With r²SCAN, we obtain for an O atom (bonded to 2 In and 1 Ga; 2.80 Å from the defect) at an O vacancy (charge 0; the missing O was bonded to 3 In and 1 Ga; nearest metals In at 1.5 Å, Ga at 1.8 Å, In at 2.6 Å, In at 2.7 Å and Ga at 3.2 Å) in low-density a-InGaZnO4 (ρ = 5.53 g/cm³) (remark: not checked against measurements; a learned potential made the glass; includes a lasting rearrangement of the glass; with the core hole its sign may differ) a ΔE_B(O 1s, initial state) with respect to the pristine-film O average of 0.13 eV and a ΔE_B(O 1s, initial state) with respect to the same site in the defect-free cell of 0.18 eV.